Computed values

| formula | case | theory | remark | result |
|---|---|---|---|---|
| three-step thermal ALD of Mo on the Mo(110) surface with sequential Mo(C6H6)2, O2 and NH3 exposures | doses: 10 Pa for 2 s then 100 Pa for 10 s then 100 Pa for 10 s, with 5 s purges | a mean-field microkinetic model on optB88-vdW//rev-vdW-DF2 (worse than guessing on published processes) | this model missed its lab check; the model has no sink for the precursor's carbon, so any that stays limits growth; saturation is unsure, as dense layers rebuild the surface; unlimited, CVD-like growth from an endless supply of gas, with solid C favoured; the precursor alone deposits more if its residues can form a compound | net growth per cycle of molybdenum at a deposition temperature of 400 °C 310 atoms/nm² |
| thermal AB-cycle ALD of MoSi2 (A = Mo(C6H6)2, B = SiH2I2) on Si-terminated tetragonal MoSi2(112) | doses: 10 Pa for 2 s then 100 Pa for 10 s, with 5 s purges | a mean-field microkinetic model on optB88-vdW//rev-vdW-DF2 (worse than guessing on published processes) | this model missed its lab check; the model has no sink for the precursor's carbon, so any that stays limits growth; some by-products' volatility is assumed; saturation is unsure, as dense layers rebuild the surface; no growth of MoSi2; that may be false, as this functional puts deposition too far uphill; the lack of growth may be false, as a ligand can't leave in the model | net growth per cycle of molybdenum at a deposition temperature of 100 °C 0.00 atoms/nm²; net growth per cycle of silicon at a deposition temperature of 100 °C 0.00 atoms/nm² |
| thermal ALD of Mo3Si on Si-terminated Mo3Si(110) from Mo((CH3)3CN)2(N(CH3)2)2, then SiH3N(CH3)2 | doses: 10 Pa for 2 s then 100 Pa for 10 s, with 5 s purges | a mean-field microkinetic model on RPBE//rev-vdW-DF2 (worse than guessing on published processes) | this model missed its lab check; growth from the precursor alone may be false; the model has no sink for the precursor's carbon, so any that stays limits growth; saturation is unsure, as dense layers rebuild the surface; no growth of Mo3Si; that may be false, as this functional puts deposition too far uphill | net growth per cycle of molybdenum at a deposition temperature of 400 °C 0.00 atoms/nm²; net growth per cycle of silicon at a deposition temperature of 400 °C 0.00 atoms/nm² |